Calculated properties

| formula | space group | case | functional | total (electronic + ionic) dielectric constant |
|---|---|---|---|---|
| Ba2La2NaAgS6 | Amm2, no. 38 | - | PBEsol | 17 |
| ordered Ge0.5Si0.5O2 | Cc, no. 9 | - | r²SCAN+D3(BJ) | 5 |
| CsRbTeF6 | P3, no. 143 | (0001) plane strained biaxially by +0.5% | PBEsol | 10 |
| Cs2SeI4 | I4/mmm, no. 139 | - | LDA | 8 |